Within ωB97M-V//ωB97X-D3(BJ), the gas-phase ion-pair formation e⁻ + GaH(NMe2) → Ga(NMe2)⁺ + H⁻ + e⁻ (remark: not checked against measurements) is found to have a thermochemical threshold energy at 0 K of 7.87 eV.
Within r2SCAN-D4//ωB97X-D3(BJ), the gas-phase dissociative ionization e⁻ + n-C5H12 → nBu + CH3⁺ + 2 e⁻ (parent molecule: pentane) is found to have a thermochemical threshold energy at 0 K of 13.54 eV.